At the rev-vdW-DF2 level, the elementary step CH₂CHCCH* + O* → CHCHCCH* + OH* on Ru(101̄5) (remark: not checked against measurements) shows a reaction energy relative to isolated adsorbed species, without coadsorbate interactions of 0.19 eV.
According to HSE06 on r²SCAN geometries, an In atom (bonded to 6 O; 3.03 Å from the defect) at interstitial H (charge +1; as a hydroxyl; nearest metals Zn at 2.3 Å, Zn at 2.4 Å, Zn at 2.4 Å, In at 2.5 Å and Ga at 3.0 Å) in amorphous In-Ga-Zn-O (In:Ga:Zn = 4:2:3) (remark: such values missed their lab check, which had only other elements; a learned potential made the glass) has a ¹¹⁵In quadrupole coupling C_Q (eQV_zz/h) of 84 MHz.
According to r²SCAN, an O atom (bonded to 2 Ga and 1 Zn; 3.53 Å from the defect) at interstitial H (charge -1; as a hydroxyl; nearest metals Zn at 2.4 Å, Zn at 2.5 Å, In at 2.7 Å, Zn at 2.8 Å and Zn at 3.3 Å) in amorphous In-Ga-Zn-O (In:Ga:Zn = 1:1:2) (remark: not checked against measurements; a learned potential made the glass; metals trap two of the electrons, and in HSE06 such forms are almost never as stable as charge +1; includes a lasting rearrangement of the glass; without the cell's charged background, about 0.2 eV higher per unit of positive charge; with the core hole its sign may differ) has an initial-state oxygen 1s core-electron binding energy minus its mean value in the film without defects of -0.52 eV and an O 1s binding energy shift without final-state effects, relative to the same atom in the absence of the defect of -0.16 eV.
According to CCSD(T)//ωB97X-D3(BJ), the gas-phase dissociative ionization e⁻ + C3F6 → C2F3 + CF3⁺ + 2 e⁻ (parent molecule: hexafluoropropene) has a minimum energy thermochemically required for the reaction at 0 K of 13.76 eV.
At the HSE06 on r²SCAN geometries level, an O atom (bonded to 1 In and 2 Ga at 1.85 to 2.11 Å) (the lower in coupling of 2 such) in amorphous In-Ga-Zn-O (In:Ga:Zn = 2:2:1) (quenched structure 5, no defects) (remark: such values missed their lab check; a learned potential made the glass) shows a C_Q(¹⁷O) of 4.62 MHz.
According to ωB97M-V/SMD//B3LYP-D4, OH⁻-mediated Si–N bond scission in the SiCN model cluster Si(NH₂)₃-N(CH₃)SiH₃ in water (3 additional explicit water molecules, 1 M etchant, associative mechanism) (remark: this method missed its lab check; ωB97M-V's Si-N barriers are far below those from measured etch rates) has a Gibbs energy of activation at 25 °C taken as the largest increase from the reactants or any preceding minimum of 64.4 kJ mol⁻¹, a decadic logarithm of the Eyring–Polanyi rate per bond in s⁻¹ at 25 °C with etchant at 1 mol dm⁻³ of 1.5 and a log10 of the bimolecular Eyring rate constant per bond (L mol⁻¹ s⁻¹, 25 °C, dilute limit) of 1.5.
At the HSE06 level, interstitial W in wurtzite GaN (P63mc) (net spin 2 μB at charge +2 and 1 μB at charge +1, in a metastable form at charge +1) (remark: such energies were too low in their lab check) shows an E_opt (vertical), electron photoionization to the conduction band from charge +1 of 0.97 eV and a vertical transition energy for radiative hole capture, initial charge state +1 of 2.25 eV.
At the r²SCAN+rVV10 on rescaled rev-vdW-DF2 geometries level, Sn in place of one Al atom 2.1 Å below the Al/Co-terminated CoAl(110) surface (remark: the same calculation in rev-vdW-DF2 missed its lab check on pure metals; the slab may have a lower magnetic state) shows a Sn-for-Al substitution energy vs. α-Sn(s) and Al(s) of 1.90 eV and a segregation energy E_seg with respect to the same type of site at a depth of 4.1 Å (negative if this site is favoured) of -0.22 eV.